Computed values

the reaction RuCl2(CO)3* + B* → RuCl(CO)3* + BCl* on Ru(0001)
functional: harmonic transition-state theory on r2SCAN+rVV10//rev-vdW-DF2
remark: the same calculation in rev-vdW-DF2 missed its lab check on barriers
log10 of the forward reaction rate per site in s⁻¹ at unit coverages and 200 °C: 4.6
log10 of the forward reaction rate per site in s⁻¹ at unit coverages and 300 °C: 5.9
log10 of the forward reaction rate per site in s⁻¹ at unit coverages and 400 °C: 6.8
log10 of the reverse rate constant in s⁻¹ at 300 °C, per site at unit coverages: 2.3